Calculated properties

Bi4Ta18O13 (space group P4/mmm); r2SCAN; volume 15.7 Å³/atom
Al6 Ba4 O13 (space group No. 5); r2SCAN; volume 16.6 Å³/atom